DFT results

Task: estimate the DFT (r2SCAN) result for Zr4Ru7As6 [Im-3m].
Answer: Vzz(Zr) 17.8 ×10²¹ V/m², EFG asymmetry (Zr) 0.00, absolute value of eQV_zz/h at the zirconium nucleus 75.8 MHz, highest ν_NQR(Zr) 22.7 MHz, Vzz(As) 1.83 ×10²¹ V/m² and EFG asymmetry (As) 0.00

Q: What does r2SCAN+rVV10 give for BaMgSb2 [I4/mmm]?
A: The absorption cross section per unit volume of a small sphere in water from 400 to 700 nm is 8.5 μm²/μm³ and the absorption cross section per unit volume of a small sphere in water from 700 to 1350 nm is 16 μm²/μm³.

Q: What does r2SCAN+rVV10 give for C16H16Cl4N2O6U [P-1]?
A: The shear modulus is 7.0 GPa, the Young's modulus E is 18.6 GPa, the Poisson's ratio is 0.32, the theoretical density is 2.24 g/cc, the modulus of hydrostatic compression is 13.5 GPa and the universal anisotropy index A^U is 7.9.

Q: What does DFT (r2SCAN) give for LaY2P3 [P-3m1]?
A: The ε2^inter(3 eV) is 8.6 and the ε2^inter(5 eV) is 8.9.

Task: estimate the r2SCAN+U result for LiCaUBr6 [P-31c].
Answer: saturation magnetization 0.12 T

Task: estimate the DFT (r2SCAN) result for CaAg3In2 [P63/mmc].
Answer: Drude plasma energy ħΩ_p 5.80 eV, vF,rms 8.49 ×10⁵ m/s, product of resistivity and mean free path 13.1 ×10⁻¹⁶ Ω m², smallest intraband plasma frequency 5.49 eV, largest principal value of ωp 5.96 eV and product of resistivity and electron mean free path along the most favourable axis 12.6 ×10⁻¹⁶ Ω m²

Q: What does DFT (r2SCAN) give for Mg4IrPt3 [P4/mmm]?
A: The per-atom electron population of the occupied Ir(5d) states is 8.6, the centroid of the occupied Ir 5d PDOS (EF = 0) is -1.98 eV, the per-atom electron population of the occupied Pt(5d) states is 9.4 and the centroid of the occupied Pt 5d PDOS (EF = 0) is -3.32 eV.

Q: What does r2SCAN+rVV10 give for CrVSe4 [P-6m2]?
A: The Vzz(Cr) is -4.37 ×10²¹ V/m², the EFG asymmetry (Cr) is 0.72, the absolute value of eQV_zz/h at the chromium nucleus is 15.9 MHz, the highest ν_NQR(Cr) is 8.59 MHz, the Vzz(V) is -5.45 ×10²¹ V/m² and the EFG asymmetry (V) is 0.03.